Simulation summary

transition-state theory on optB88-vdW//r2SCAN+rVV10 run on amorphous HfO2 with 6.7 OH per nm², tetrakis(dimethylamido)zirconium adsorbed, 1.19 nm² cell, gas at 10 Pa (remark: not checked against measurements; one patch of a glass that a learned potential made) finished: lg θ_eq for molecular adsorption at 250 °C, with no reactions considered = -5.5